Calculated properties

Compound & Symmetry & Case & Theory & Remark & Result \\
\hline
Ta₂Rh₃ intermetallic & Fdd2 & - & DFT (PBEsol) & - & lowest zone-center optical phonon frequency (negative if imaginary) 81.37 1/cm \\
Hf2Pt2S3Se5 & - & Te substituting for S (site 1 of 3) in a sheet, 1 in 9 & DFT (PBEsol) & - & calculated widest band gap in the vicinity of the Fermi level 0.640 eV; calculated energy gap between occupied and unoccupied states 0.640 eV \\
CoAuCu4Sn6 & P-3m1 & (10-10) surface, 7.1 Å film & DFT (PBEsol) & - & work function Φ 4.25 eV \\
hafnium vanadium nitride Hf₂VN₂ & C2/m & - & DFT (PBEsol) & - & calculated band-gap energy 0.00 eV \\
lanthanum platinum selenide La₆PtSe₅ & C2/m & neutral oxygen interstitial defect, relative to the pure elements, supercell of 36 atoms & DFT (PBEsol) & - & formation energy -3.97 eV \\
Na4InBr5 & I4/m & (100) surface, 4.8 Å film & sX-LDA & - & CBM depth below vacuum 2.61 eV \\
Nb₂IrPd intermetallic & P4/mmm & (110) surface, slab thickness = 6.0 Å & r2SCAN meta-GGA & - & electronic DOS in a window of about ±0.2 eV centered on the Fermi energy 0.791 states/eV per atom \\
lautite (CuAsS) & - & chlorine substitutional on sulfur, 1 out of 8 & HSE06 hybrid DFT & - & substitution energy E_sub 0.71 eV \\
Ti₄SnC₂Se & P6̄m2 & hafnium substitutional on titanium (site 1 of 2), 1 out of 16 & r2SCAN+D3(BJ)-ATM+SOC & doubtful: it includes the strain energy of another functional's geometry & substitution energy E_sub 0.15 eV \\
TiTaCo₂Al₄ intermetallic & P4mm & vanadium substitutional on tantalum, 1 out of 4 & r2SCAN meta-GGA & - & substitution energy E_sub 0.19 eV \\
gallium tin antimonide GaSn₂Sb & I4̄2d & - & r2SCAN meta-GGA & - & electronic DOS in a window of about ±0.2 eV centered on the Fermi energy 0.019 states/eV per atom \\
YInS3 & Cm & - & r2SCAN+D3(BJ) & - & calculated band-gap energy 1.44 eV \\